formula & symmetry & functional & result \\
\hline
YCoGa & C2/m & DFT-r2SCAN & ρλ along the worst axis 41.6 ×10⁻¹⁶ Ω m² \\
Pt3Cd2Ga & R-3m & DFT-r2SCAN & ρλ along the worst axis 29.0 ×10⁻¹⁶ Ω m² \\
Tm3Ru & Pnma & DFT-r2SCAN & ρλ along the worst axis 50.2 ×10⁻¹⁶ Ω m² \\
LaPt2Sb2 & P2_1/m & DFT-r2SCAN & ρλ along the worst axis 44.3 ×10⁻¹⁶ Ω m² \\
MnCu2Al3 & P4/mmm & DFT-r2SCAN & ρλ along the worst axis 16.0 ×10⁻¹⁶ Ω m²; spin polarisation of the current 22 % \\
Pd3Ga2S2 & R-3m & DFT-r2SCAN & ρλ along the worst axis 25.0 ×10⁻¹⁶ Ω m² \\
Nb4Fe4Si7 & I4/mmm & DFT-r2SCAN & ρλ along the worst axis 26.8 ×10⁻¹⁶ Ω m² \\
MnAs2 & C2/m & DFT-r2SCAN & ρλ along the worst axis 64.5 ×10⁻¹⁶ Ω m² \\
Ca2Ir2Cu & Immm & DFT-r2SCAN & ρλ along the worst axis 63.0 ×10⁻¹⁶ Ω m² \\
Mg17PdZn11 & Cm & DFT-r2SCAN & ρλ along the worst axis 19.6 ×10⁻¹⁶ Ω m² \\
ordered YGa0.2Al0.8 & P4/mmm & DFT-r2SCAN & ρλ along the worst axis 29.4 ×10⁻¹⁶ Ω m² \\
LaZn2In2 & I4/mmm & DFT-r2SCAN & ρλ along the worst axis 28.8 ×10⁻¹⁶ Ω m² \\
Ba2Mg3In5 & Ibam & DFT-r2SCAN & ρλ along the worst axis 32.7 ×10⁻¹⁶ Ω m² \\
Sc2Ni3B6 & Cmmm & DFT-r2SCAN & ρλ along the worst axis 20.9 ×10⁻¹⁶ Ω m² \\
Mn3As2 & C2/m & DFT-r2SCAN & ρλ along the worst axis 106 ×10⁻¹⁶ Ω m² \\
Sr5MgGa2 & I4/mcm & DFT-r2SCAN & ρλ along the worst axis 42.9 ×10⁻¹⁶ Ω m²; spin polarisation of the current 9 % \\
CuGa5 & I4/mcm & DFT-r2SCAN & ρλ along the worst axis 14.2 ×10⁻¹⁶ Ω m² \\
Zr3IrPd2 & Cmmm & DFT-r2SCAN & ρλ along the worst axis 18.6 ×10⁻¹⁶ Ω m² \\
Ca2CuSi & P2_1/m & DFT-r2SCAN & ρλ along the worst axis 75.8 ×10⁻¹⁶ Ω m²; spin polarisation of the current -13 % \\
Zr12TaIn3 & P4/mmm & DFT-r2SCAN & ρλ along the worst axis 27.1 ×10⁻¹⁶ Ω m² \\
Y3PdCu2Al3 & P-62m & DFT-r2SCAN & ρλ along the worst axis 15.8 ×10⁻¹⁶ Ω m² \\
Y6MnSb2 & P-62m & r2SCAN+rVV10 & ρλ along the worst axis 97.4 ×10⁻¹⁶ Ω m²; spin polarisation of the current 36 % \\
D019 WIr3 & - & DFT-r2SCAN & ρλ along the worst axis 11.8 ×10⁻¹⁶ Ω m² \\
AuSn2Te & R-3m & r2SCAN+rVV10 & ρλ along the worst axis 11.2 ×10⁻¹⁶ Ω m² \\
SrRhPtGe2 & P4/nmm & DFT-r2SCAN & ρλ along the worst axis 39.3 ×10⁻¹⁶ Ω m² \\
NbPdGa2 & P4/mmm & DFT-r2SCAN & ρλ along the worst axis 12.6 ×10⁻¹⁶ Ω m² \\
Sr2Pt4In3 & Cmce & DFT-r2SCAN & ρλ along the worst axis 26.7 ×10⁻¹⁶ Ω m² \\
BaAg2In & P6_3/mmc & DFT-r2SCAN & ρλ along the worst axis 34.9 ×10⁻¹⁶ Ω m² \\
NiRhBO5 & P-1 & r2SCAN+U & ρλ along the worst axis 105 ×10⁻¹⁶ Ω m²; spin polarisation of the current 77 % \\
V2Ru5P & Pbam & DFT-r2SCAN & ρλ along the worst axis 30.7 ×10⁻¹⁶ Ω m² \\
TiV2Ga & Cmcm & DFT-r2SCAN & ρλ along the worst axis 27.2 ×10⁻¹⁶ Ω m² \\
Pt5AgP2 & Immm & DFT-r2SCAN & ρλ along the worst axis 18.2 ×10⁻¹⁶ Ω m² \\